Within PBEsol, rhombohedral LaYAl₂S₆ (R32) (under biaxial strain of +2.4% in the (0001) plane) is found to have a lattice parameter along the a axis of 6.834 angstrom, a lattice constant c of 14.79 angstrom, a crystal density of 3.948 g/cm³, a mean distance to the closest neighbouring atom of 2.483 angstrom, a distance from yttrium to the closest atom in its first coordination shell of 2.721 angstrom and a longest Y bond length in the first coordination shell of 2.721 angstrom.

Within LDA, orthorhombic TiNiAl (Amm2) (+1% axial strain in the [010] direction) is found to have a lattice parameter along the a axis of 7.792 angstrom, a length of lattice vector b of 4.976 angstrom, a lattice constant c of 8.239 angstrom, a crystal density of 5.553 g/cm³, a mean distance to the closest neighbouring atom of 2.448 angstrom and a distance from nickel to the closest atom in its first coordination shell of 2.336 angstrom.

Within PBE, trigonal CdCu₃S₂Se₂ (P3m1) (under 8 GPa pressure) is found to have a lattice parameter along the a axis of 3.693 angstrom, a lattice constant c of 12.85 angstrom, a crystal density of 5.745 g/cm³, a mean distance to the closest neighbouring atom of 2.270 angstrom and a ⟨dNN⟩ (Cu site, 4-fold coordination) of 2.260 angstrom.

orthorhombic MgCdZn₂O₄ (Amm2) (+0.75% axial strain in the [010] direction) was studied in PBE, where its lattice parameter along the a axis equals 3.345 angstrom, its length of lattice vector b equals 8.054 angstrom, its lattice constant c equals 8.358 angstrom, its crystal density equals 4.889 g/cm³, its mean distance to the closest neighbouring atom equals 2.016 angstrom and its distance from cadmium to the closest atom in its first coordination shell equals 2.150 angstrom.

Within PBE+U, Na2CoFeF7 (Imma) is found to have a lattice parameter along the a axis of 7.335 angstrom, a length of lattice vector b of 10.47 angstrom and a lattice constant c of 7.627 angstrom.

rhombohedral Zr₆CN₃ (R3) (+1.5% axial strain in the [0001] direction) was studied in r2SCAN, where its lattice parameter along the a axis equals 5.655 angstrom, its lattice constant c equals 16.07 angstrom, its crystal density equals 6.732 g/cm³, its mean distance to the closest neighbouring atom equals 2.283 angstrom, its distance from carbon to the closest atom in its first coordination shell equals 2.295 angstrom and its longest C bond length in the first coordination shell equals 2.331 angstrom.

Within PBE+D3(BJ), trigonal In₂Ga₂SSe₃ (P3m1) is found to have a lattice parameter along the a axis of 3.851 angstrom, a lattice constant c of 16.26 angstrom, a crystal density of 5.073 g/cm³, a mean distance to the closest neighbouring atom of 2.535 angstrom, a distance from sulfur to the closest atom in its first coordination shell of 2.423 angstrom and a longest S bond length in the first coordination shell of 2.423 angstrom.

monoclinic W₄SeS₇ (Cm) was studied in PBE+D3(BJ), where its lattice parameter along the a axis equals 25.07 angstrom, its length of lattice vector b equals 3.169 angstrom, its lattice constant c equals 5.486 angstrom, its crystal density equals 8.109 g/cm³, its mean distance to the closest neighbouring atom equals 2.417 angstrom and its conventional unit cell angle β equals 102.6 °.

monoclinic PdNiTe₄ (P2/m) (under biaxial strain of +3% in the (001) plane) was studied in PBE+D3(BJ), where its lattice parameter along the a axis equals 5.225 angstrom, its length of lattice vector b equals 4.048 angstrom, its lattice constant c equals 6.708 angstrom, its crystal density equals 7.908 g/cm³, its mean distance to the closest neighbouring atom equals 2.616 angstrom and its distance from palladium to the closest atom in its first coordination shell equals 2.697 angstrom.

Within PBEsol, orthorhombic TiVMn₂B₂ (Fmm2) is found to have a lattice parameter along the a axis of 4.335 angstrom, a length of lattice vector b of 7.509 angstrom, a lattice constant c of 7.151 angstrom, a crystal density of 6.571 g/cm³, a mean distance to the closest neighbouring atom of 2.191 angstrom and a distance from vanadium to the closest atom in its first coordination shell of 2.234 angstrom.

hexagonal LiAgB₂ (P-6m2) (under 6 GPa pressure) was studied in PBE, where its lattice parameter along the a axis equals 4.037 angstrom, its lattice constant c equals 3.127 angstrom, its crystal density equals 5.133 g/cm³, its mean distance to the closest neighbouring atom equals 1.947 angstrom and its ⟨dNN⟩ (Ag site, 3-fold coordination) equals 2.331 angstrom.

La2AuZn (P4/mmm) (+1.6% biaxial strain in the (001) plane) was studied in PBE, where its lattice parameter along the a axis equals 3.855 angstrom, its lattice constant c equals 7.343 angstrom, its crystal density equals 8.219 g/cm³, its mean distance to the closest neighbouring atom equals 3.285 angstrom, its distance from zinc to the closest atom in its first coordination shell equals 3.284 angstrom and its longest Zn bond length in the first coordination shell equals 3.284 angstrom.

WSnTe4 (P3m1) was studied in rev-vdW-DF2, where its lattice parameter along the a axis equals 3.753 angstrom, its lattice constant c equals 14.02 angstrom, its crystal density equals 7.894 g/cm³, its mean distance to the closest neighbouring atom equals 2.883 angstrom, its distance from tin to the closest atom in its first coordination shell equals 2.990 angstrom and its longest Sn bond length in the first coordination shell equals 2.995 angstrom.

rhombohedral Li₂TaNbO₆ (R3) (under 1.5 GPa pressure) was studied in PBEsol, where its lattice parameter along the a axis equals 5.115 angstrom, its lattice constant c equals 13.75 angstrom, its crystal density equals 6.134 g/cm³, its mean distance to the closest neighbouring atom equals 1.927 angstrom, its distance from tantalum to the closest atom in its first coordination shell equals 1.907 angstrom and its longest Ta bond length in the first coordination shell equals 2.075 angstrom.

monoclinic NbMoPt₄Si₆ (Pm) (-1% axial strain in the [010] direction) was studied in PBEsol, where its lattice parameter along the a axis equals 5.486 angstrom, its length of lattice vector b equals 3.496 angstrom, its lattice constant c equals 9.227 angstrom, its crystal density equals 10.68 g/cm³, its mean distance to the closest neighbouring atom equals 2.441 angstrom and its distance from silicon to the closest atom in its first coordination shell equals 2.394 angstrom.

trigonal GaAlN₂ (P3m1) (under biaxial strain of -1.6% in the (0001) plane) was studied in r2SCAN, where its lattice parameter along the a axis equals 3.096 angstrom, its lattice constant c equals 15.39 angstrom, its crystal density equals 4.861 g/cm³, its mean distance to the closest neighbouring atom equals 1.898 angstrom, its distance from aluminum to the closest atom in its first coordination shell equals 1.885 angstrom and its longest Al bond length in the first coordination shell equals 1.890 angstrom.